Calculated properties

## oxygen vacancy with 2 incorporated hydrogen atoms near the interface of amorphous HfO2 on amorphous In2O3, 0.6 Å into the amorphous In2O3 from interface 1
r²SCAN results
remark: one site in one model; a metastable level in HSE06; the glass itself may hold the carrier; the passivant doesn't stay bonded at the defect; the same calculation in HSE06 missed its lab check
transition level above valence band of amorphous In2O3 (+3/+2): 0.53 eV